The C-F pair (CO–FO) in monoclinic zirconia (charge 0, spin 1/2, on the O site with 4 Zr at a mean 2.21 Å and the O site with 3 Zr at a mean 2.09 Å, about C1 symmetry, nucleus: Zr with 5 O at 2.09 to 2.17 Å, 1 F at 2.22 Å and 1 C at 2.24 Å, 2.24 Å from the atom with the most spin) was studied in HSE06 hybrid DFT (remark: this charge is never the stable one), where its quadrupole coupling eQVzz/h of ⁹¹Zr equals -39.0 MHz, its field-gradient asymmetry η equals 0.59, its net spin on the atom (in its Voronoi cell) equals 0.066 electrons, its net s spin on the atom (in its PAW sphere) equals 0.012 electrons, its net p spin on the atom (in its PAW sphere) equals 0.006 electrons and its net d spin on the atom (in its PAW sphere) equals 0.042 electrons.
Within HSE06 hybrid DFT, the F-Y pair (FO–YZr) in HfZrO4 (HZO) (Pc) (polar orthorhombic phase, Hf and Zr in alternate (001) planes, charge -1, spin 1/2, on the O site with 1 Hf and 2 Zr at a mean 2.11 Å, about C1 symmetry, nucleus: Zr with 6 O at 2.11 to 2.40 Å and 1 F at 2.19 Å, with the most spin) (remark: not checked against measurements; this charge is never the stable one) is found to have a quadrupole coupling eQVzz/h of ⁹¹Zr of 23.1 MHz and a field-gradient asymmetry η of 0.33.
Within HSE06 hybrid DFT, the La-H pair (La_Zr–H_i) in zircon-type ZrSiO4 (charge +1, spin 1/2, about C1 symmetry, nucleus: Zr with 8 O at 2.06 to 2.30 Å, 2.22 Å from the atom with the most spin) (remark: this charge is never the stable one) is found to have a quadrupole coupling eQVzz/h of ⁹¹Zr of -22.9 MHz, a field-gradient asymmetry η of 0.29, a net spin on the atom (in its Voronoi cell) of -0.014 electrons, a net s spin on the atom (in its PAW sphere) of -0.002 electrons, a net p spin on the atom (in its PAW sphere) of -0.001 electrons and a net d spin on the atom (in its PAW sphere) of -0.009 electrons.